{"formula": "ZnPt(CN)2", "sg": "Cmcm", "xc": "PBEsol", "ΔE_f [eV per atom]": 0.2}
{"formula": "cesium copper aluminum sulfide CsCuAl2S4", "sg": "Pma2", "xc": "HSE06", "magnetic moment per atom [Bohr magnetons per atom]": 0.0}
{"formula": "cesium iron vanadium oxide CsFeVO4", "sg": "I-4", "xc": "PBE", "largest atomic magnetic moment [μ_B]": 3.12, "magnetic polarization J [T]": 0.32, "magnitude of the spin polarization at the Fermi level [%]": 100, "energy advantage of parallel spin alignment over the best alternative arrangement [meV per magnetic atom]": 38}
{"formula": "calcium iron vanadium oxide CaFeVO5", "sg": "C2/c", "xc": "r²SCAN", "ρ [g/cm3]": 3.85, "cohesive energy per atom [eV per atom]": 5.77}
{"formula": "NaSbTe2", "sg": "R-3m", "xc": "r²SCANh", "mean atomic volume [A^3/atom]": 32}
{"formula": "cesium telluride Cs2Te5", "sg": "Cmcm", "xc": "HSE06", "calculated direct band gap [eV]": 1.01}
{"formula": "Sr2K2NF3", "sg": "R-3m", "xc": "r²SCAN+rVV10", "ΔE_f [eV per atom]": -2.5}
{"formula": "lanthanum cobalt silicide LaCoSi", "sg": "I41md", "xc": "PBE", "ρ [g/cm3]": 6.19, "ΔE vs. competing phases [meV atom⁻¹]": 120, "cohesive energy per atom [eV per atom]": 5.17, "DOS at the Fermi level [per eV per atom]": 0.77}
{"formula": "H2BrClO5", "sg": "Cm", "xc": "r²SCAN+D4", "ΔE_f [eV per atom]": 0.0}
{"formula": "cesium vanadium oxide CsVO2", "sg": "I-42d", "xc": "r²SCAN+U", "calculated band gap E_g [eV]": 1.5}
{"formula": "calcium lanthanum cobalt carbide CaLa3Co3C3", "sg": "Imm2", "xc": "r²SCAN", "largest atomic magnetic moment [μ_B]": 1.48, "magnetic polarization J [T]": 0.00, "magnitude of the spin polarization at the Fermi level [%]": 2, "energy advantage of parallel spin alignment over the best alternative arrangement [meV per magnetic atom]": -85.4}
{"formula": "barium mercury sulfide BaHgS2", "sg": "Pmc21", "xc": "r²SCAN+rVV10", "ΔE_f [eV per atom]": -1.4}
{"formula": "intermetallic Th2Co15Cu2", "sg": "R-3m", "xc": "r²SCAN", "ρ [g/cm3]": 9.78, "ΔE vs. competing phases [meV atom⁻¹]": 18, "cohesive energy per atom [eV per atom]": 4.81, "DOS at the Fermi level [per eV per atom]": 0.85}
{"formula": "GaZrS3", "sg": "P3m1", "xc": "r²SCAN+rVV10", "magnetic moment per atom [Bohr magnetons per atom]": 0.0}
{"formula": "LiFe3O4", "sg": "P1", "case": "start: HSE06", "xc": "G₀W₀@HSE06", "HSE06+G0W0 band gap [eV]": 1.13, "smallest direct QP gap between same-spin bands from one-shot GW on HSE06 [eV]": 1.16, "spin splitting of the conduction band edge (HSE06+G0W0) [eV]": 1.68, "valence band edge spin splitting (HSE06+G0W0) [eV]": 0.18}
{"formula": "sodium manganese antimonide NaMnSb", "sg": "P4/nmm", "xc": "r²SCAN+rVV10", "calculated direct band gap [eV]": 1.23}